Simulation summary

According to r2SCAN, a Ga atom (bonded to 4 O; 3.70 Å from the defect) at interstitial H (charge -1; as a hydroxyl; nearest metals Ga at 2.4 Å, Zn at 2.5 Å, Zn at 2.5 Å, In at 2.6 Å and Ga at 2.8 Å) in amorphous oxide with a metal composition of In:Ga:Zn = 1:2:1 (remark: not checked against measurements; a learned potential made the glass; metals trap two of the electrons, and in HSE06 such forms are almost never as stable as charge +1; without the cell's charged background, about 0.2 eV higher per unit of positive charge; with the core hole its sign may differ) has an initial-state Ga 1s binding-energy shift (relative to its element's mean in the defect-free film) of -0.09 eV and an initial-state Ga 1s binding-energy shift (relative to the same atom without the defect) of -0.11 eV.
At the r2SCAN+rVV10 level, the reaction HfCp(NMe2)3 → C11H22HfN3* + H* (by C-H scission; HfCp(NMe2)3 = (cyclopentadienyl)tris(dimethylamido)hafnium) at a full inhibitor layer of 1,2,4-triazole (bound by triazole → C2H3N3*; 3.8 per nm²) on bare Ru(0001) slab (A = 1.57 nm² per cell) shows a reacting C-H distance at the transition state of 1.83 Å, a reacting H-Ru distance at the transition state of 1.72 Å and a reacting C-Ru distance at the transition state of 2.62 Å.
According to scalar-relativistic r2SCAN, the isolated neutral N–Pt diatomic system (spin treatment: unrestricted, state: lowest found) has an expectation value of S² (0.5 Å apart) of 3.76, an expectation value of S² (0.6 Å apart) of 3.76, an expectation value of S² (0.7 Å apart) of 0.76, an expectation value of S² (0.8 Å apart) of 0.76, an expectation value of S² (0.9 Å apart) of 0.75 and an expectation value of S² (1 Å apart) of 0.75.
According to r2SCAN+rVV10, AlN(10-10), with one NH2 on each top Al and one H on each top N, after replacing 6.5 NH2 per nm² by F (surface area of 0.93 nm² per cell) (remark: from a provisional projection) has a mean F-Al ICOHP (added F bonded to 1 Al) of -7.71 eV and a mean F-Al bond order ICOBI (added F bonded to 1 Al) of 0.62.
According to PBEsol ΔSCF on r2SCAN+rVV10 geometries, a surface Co atom (bonded to 7 Si, and to Al of the adsorbate; 0.6 Å below the adsorbate-free surface's top heavy atom) beside intact adsorbed AlMe2Cl on clean Si-Co-Si trilayer-terminated CoSi2(111) (adsorbed at an areal density of 0.91/nm²) (remark: its lab check passed, but had no case like this; at best metastable, as a reacted form is lower) has a core-level Co 2p3/2 binding-energy shift (relative to the substrate's own line) of -0.01 eV.
At the r2SCAN with spin–orbit coupling + Boltzmann transport with a constant mean free path level, Ca5Cu2Cd (I4/mcm) (relaxed using the r2SCAN functional) (remark: not checked against measurements) shows a transverse orbital magnetoresistance Δρ/ρ (averaged over three axes, with field times mean free path at 100 T nm) of 6.1 %, a transverse orbital magnetoresistance Δρ/ρ (averaged over three axes, with field times mean free path at 1000 T nm) of 130 %, a longitudinal orbital magnetoresistance Δρ/ρ (averaged over three axes, with field times mean free path at 100 T nm) of 3.3 % and a longitudinal orbital magnetoresistance Δρ/ρ (averaged over three axes, with field times mean free path at 1000 T nm) of 50 %.
According to r2SCAN+rVV10 on rescaled rev-vdW-DF2 geometries, Mg substituting for one Ir atom at a depth of 2.3 Å in Al/Ir-terminated IrAl(110) (remark: the same calculation in rev-vdW-DF2 missed its lab check on pure metals) has a substitution energy (Mg taken from solid Mg, Ir returned to solid Ir) of 1.32 eV and a segregation energy (from the like site 4.4 Å deep, negative if this site is favored) of -0.72 eV.
At the rev-vdW-DF2 level, MoF6 on Si-terminated tetragonal MoSi2(112) with 19.4 preadsorbed Mo atoms per nm² (in-plane cell area 1.24 nm²) (remark: the surface itself rearranges; the layer rearranges into a lower form than its reference; an adsorbed state may be short-lived) shows a net Bader charge on the adsorbate of -1.89 e, a work function change on adsorption of 1.32 eV and a highest harmonic wavenumber of the adsorbate of 607 cm-1.
According to r2SCAN, an O atom (bonded to 2 In and 1 Zn; 2.86 Å from the defect) at an O vacancy holding two H (charge 0; as two H on metals; the missing O was bonded to 3 In; nearest metals In at 2.0 Å, In at 2.3 Å, In at 2.8 Å, Zn at 3.5 Å and Zn at 3.6 Å) in non-crystalline In-Zn oxide of metal composition In:Zn = 1:5 (remark: such values missed their lab check; a learned potential made the glass) has a quadrupole coupling C_Q of ¹⁷O of 5.31 MHz and a field-gradient asymmetry η of 0.41.
At the B3LYP-D4/C-PCM with no outer waters level, the aqueous [Al(C7H3NO4)(H2O)3]⁺ ion (octahedral, singlet, ligand bound by 2 carboxyl O and 1 ring N; ligand, in any protonation state: dipicolinate) shows a bond length from Al to the ligand's carboxyl O of 1.896 Å, a bond length from Al to the ligand's ring N of 1.935 Å, a shortest bond length from Al to water of 1.891 Å and a longest bond length from Al to water of 1.937 Å.
According to PBEsol on r2SCAN geometries, Ir at an Ni site in a-Ni50Zr50 (averaged over sites) (remark: not checked against measurements; a learned potential made the glass; only 2 sites gave a value) has a substitution energy (against bulk Ir and bulk Ni) of -0.87 eV.
According to PW6B95-D3(BJ)//ωB97X-D3(BJ), the gas-phase reaction MoOCl4 + B(OH)(OSiH3)2 → Mo(OB(OSiH3)2)(OH)Cl4 (second reactant: a molecular model of boron's hydroxyl; surface modeled: silica) (remark: not checked against measurements) has a reaction enthalpy at 298 K of 55.8 kJ/mol.
According to HSE06 (relaxed in HSE06), interstitial O in amorphous InGaZnO4 of low density (4.75 g/cm³) (at a site where it rests at charge 0 as a peroxide ion, with O bonded to In at 2.17 Å, In at 2.25 Å, and O bonded to Zn at 2.09 Å, In at 2.16 Å, Fermi level at the conduction band minimum, against ½O2) (remark: a learned potential made the glass; not checked against measurements, and a related check on crystals missed; one site in one model; includes a lasting rearrangement of the glass) has a formation energy (charge -1) of -0.10 eV and a formation energy (charge -2) of -1.58 eV.
At the r2SCAN level, an O atom (bonded to 4 In; 2.70 Å from the defect) at interstitial H (charge -1; as a hydroxyl; nearest metals In at 2.4 Å, In at 2.5 Å, In at 2.5 Å, In at 2.6 Å and In at 3.1 Å) in amorphous oxide with a metal composition of In:Ga:Zn = 10:1:1 (remark: not checked against measurements; a learned potential made the glass; it may ionize in a larger cell; metals trap two of the electrons, and in HSE06 such forms are almost never as stable as charge +1; includes a lasting rearrangement of the glass; without the cell's charged background, about 0.2 eV higher per unit of positive charge; with the core hole its sign may differ) shows an initial-state O 1s binding-energy shift (relative to its element's mean in the defect-free film) of 0.18 eV and an initial-state O 1s binding-energy shift (relative to the same atom without the defect) of 0.12 eV.
According to HISS, F on O's site in amorphous In2O3 (at an O site originally bonded to In at 2.17 Å, In at 2.18 Å, In at 2.29 Å, In at 2.37 Å) (remark: a learned potential made the glass; not checked against measurements; one site in one model) has a transition level below conduction band (+1/-1) of -1.30 eV.
At the transition-state theory on optB88-vdW//r2SCAN+rVV10 level, the reaction HfCp(NMe2)3 → Hf(C5H5)(NMe2)2* + NMe2* (HfCp(NMe2)3 = (cyclopentadienyl)tris(dimethylamido)hafnium) at a full inhibitor layer of N,N-dimethylaniline (bound by PhNMe2 → C8H10N* + ½ H2; 2.0 per nm²) on bare W(110) (1.48 nm² cell, gas at 10 Pa) (remark: not checked against measurements; from a constrained structure, not a true saddle; the final products' energy is unknown; with estimated vibrations) shows a log10 of the net rate per site in s⁻¹, ignoring competing reactions (150 °C) of -73.8, a log10 of the net rate per site in s⁻¹, ignoring competing reactions (250 °C) of -61.1 and a log10 of the net rate per site in s⁻¹, ignoring competing reactions (350 °C) of -52.4.
According to harmonic transition-state theory on rev-vdW-DF2, the TaCl5* + AlCl2* → TaCl4* + AlCl3* step on the (110) surface of Al3Ta with Al termination (remark: this method missed its lab check on barriers; the program warned about an electronic state) has a log10 of the backward rate constant in s⁻¹ (300 °C, per site at unit coverages) of -1.0.
At the r2SCAN + Boltzmann transport with a constant mean free path level, SrPt2 (Fd-3m) (relaxed using the r2SCAN functional) (remark: this method missed its lab check; the mean Hall coefficient's sign depends on the scattering that is assumed) shows an ordinary weak-field Hall coefficient at 295 K (negative if electron-like) of -1.85 ×10⁻¹⁰ m³/C.
At the PBEsol (partly with r2SCAN force constants) + T-matrix and Boltzmann transport level, an Y substitutional (Y_C) in cubic diamond (C) (1 × 10²⁰ cm⁻³ neutral defects, each with 1 unpaired spin) (remark: the same calculation in r2SCAN missed its lab check; leaves out scattering by the defect's spin or reorientation; from a small supercell, whose images affect the defect strongly; rough, as an atom is too loosely held to be harmonic; rough, as its distortion may be an artifact of one k-point) shows a lattice thermal conductivity at 200 K of 324 W/(m K), a lattice thermal conductivity at 400 K of 340 W/(m K) and a lattice thermal conductivity at 600 K of 327 W/(m K).
At the BEEF-vdW on rescaled rev-vdW-DF2 geometries level, Al substituting for one Rh atom at a depth of 4.0 Å in Rh(110) (remark: the same calculation in rev-vdW-DF2 missed its lab check on pure metals; reference state: run without spin, though it may be magnetic) shows a segregation energy (from the like site 5.2 Å deep, negative if this site is favored) of -0.04 eV.
At the transition-state theory on r2SCAN+rVV10 level, the reaction [C2H5O]* + MoOCl4 → Cl* + [C2H5O]MoOCl3 at a full inhibitor layer of ethanol (bound by EtOH → C2H5O* + ½ H2; 6.7 per nm²) on bare TiN(100) slab (10 Pa gas pressure, 1.78 nm² cell) (remark: not checked against measurements; each molecule is taken to wait as the bound ion; from a constrained structure, not a true saddle; the adsorbed precursor is ionized, so this holds only at about one per cell; with estimated vibrations) shows a Arrhenius activation energy of the reaction from the adsorbed state (400 °C) of 1.88 eV, a log10 of the prefactor of the reaction from the adsorbed state in s⁻¹ (400 °C) of 10.9 and a log10 of the rate constant of the reaction from the adsorbed state in s⁻¹ (400 °C) of -3.2.
At the transition-state theory on ωB97M-V//PBE0-D3(BJ) level, the gas-phase reaction Ti(NEtMe)4 + NH3 → Ti(NH2)(NEtMe)3 + HNEtMe (remark: not checked against measurements; the barrier from the reactants' complex may be much higher) shows a log10 of the rate per molecule in s⁻¹ under 100 Pa of the co-reactant (200 °C) of -5.2, a log10 of the rate per molecule in s⁻¹ under 100 Pa of the co-reactant (300 °C) of -4.1 and a log10 of the rate per molecule in s⁻¹ under 100 Pa of the co-reactant (400 °C) of -3.2.
At the CCSD(T)//PBE0-D3(BJ) level, the gas-phase reaction Ti(NMe2)(OMe)3 → TiH(OMe)3 + MeN=CH2 (remark: not checked against measurements) shows an activation enthalpy at 298 K (one step) of 187.1 kJ/mol.
According to r2SCAN, the Σ67 (337)[1-10] symmetric tilt grain boundary in fcc Au (remark: this method missed its lab check; a lower structure may exist; may depend on the cell's size) has a grain boundary energy of 0.268 J/m² and an excess volume per area of 0.21 Å.
At the r2SCAN+rVV10 level, the reaction Hf(NEtMe)4 → C12H31HfN4* + H* (by C-H scission; Hf(NEtMe)4 = tetrakis(ethylmethylamido)hafnium) at a full inhibitor layer of ethanol (bound by EtOH → C2H5O* + ½ H2; 4.7 per nm²) on bare Cu(111) slab (A = 1.48 nm² per cell) (remark: an unconfirmed saddle; the inhibitors move aside, over an unknown barrier) shows a Bader charge of the reacting Cu atom at the transition state of 0.18 e, a Bader charge of the reacting C atom at the transition state of -0.19 e and a Bader charge of the reacting H atom at the transition state of -0.11 e.
At the HSE06 on r2SCAN geometries level, an O atom (bonded to 2 In and 1 Zn; 3.05 Å from the defect) at interstitial H (charge -1; as a hydroxyl; nearest metals Ga at 2.4 Å, Zn at 2.6 Å, In at 2.7 Å, In at 2.7 Å and Zn at 3.0 Å) in amorphous oxide with a metal composition of In:Ga:Zn = 1:3:6 (remark: such values missed their lab check; a learned potential made the glass; metals trap two of the electrons, and in HSE06 such forms are almost never as stable as charge +1; the sign means little, as η is near 1) shows a quadrupole coupling C_Q of ¹⁷O of -4.81 MHz.
According to ωB97M-V//r2SCAN+rVV10, the reaction SiMe3(NMe2) → SiMe3* + NMe2* (with further changes of bonds; SiMe3(NMe2) = (dimethylamino)trimethylsilane) on hydroxylated hexagonal La2O3(0001) slab with a surface OH concentration of 10.0 nm⁻² (A = 1.20 nm² per cell) (remark: r2SCAN+rVV10 missed its lab check on barriers; the slab has a lower form; the surface has many forms, and lower ones may exist) has an activation barrier (from the adsorbed state) of 1.09 eV and a transition-state energy (relative to the separated reactants) of 0.30 eV.
According to ωB97M-V//ωB97X-D3(BJ), the fragmentation of gas-phase LaO(OH)⁺ to OH⁺ and neutral LaO (remark: not checked against measurements) has a dissociation energy at 0 K of 9.74 eV.
According to ωB97M-V//ωB97X-D3(BJ), the dissociative (e,2e) ionization of gas-phase Co(CO)(NO)(OH2) to H2O⁺ and neutral Co(CO)(NO) (remark: not checked against measurements; spin-contaminated) has a thermochemical threshold energy at 0 K of 13.22 eV.
According to RPBE on r2SCAN geometries, Sn on Ta's site in amorphous Ru37Ta37N26 (mean over sites) (remark: not checked against measurements; a learned potential made the glass; some hops differ from the host atom's; only 1 site gave a value; sites were chosen for an easy hop of the host's atom) has a binding energy to a neighbouring Ta vacancy (positive if they attract) of 0.28 eV and an activation energy of the vacancy hop relative to Ta's own (barrier difference less binding) of -0.95 eV.
At the rev-vdW-DF2 level, the surface reaction CNH_ads → NH_ads + C_ads over Ir(111) (remark: this method missed its lab check) shows an activation barrier from the adsorbed reactant of 1.78 eV.
According to HSE06-D3(BJ)//r2SCAN+rVV10, the reaction Al(NH3)2* + 3 F* → Al vacancy + AlF3(NH3)2(g) at a top Al atom (originally bonded to 5 F) on fivefold-coordinated site on the α-AlF3 (01-12) surface (surface area of 1.92 nm² per cell) (remark: not checked against measurements; a state may be metastable) has a desorption energy of the etch product of 4.49 eV.